DFT results

Calculations on ordered Hf₀.₂₅Zr₀.₇₅SeS in C2, no. 5 with PBEsol (remark: doubtful: it includes the strain energy of another functional's geometry) yield an energy of mixing from HfZr3S8 and HfZr3Se8 in the C222 structure of 17.49 meV/atom.

Calculations on ordered Hf₀.₂₅Zr₀.₇₅Se₁.₇₅S₀.₂₅ in C2, no. 5 with revTPSS (remark: doubtful: it includes the strain energy of another functional's geometry) yield an energy of mixing from HfZr3S8 and HfZr3Se8 in the C222 structure of -0.666 meV/atom.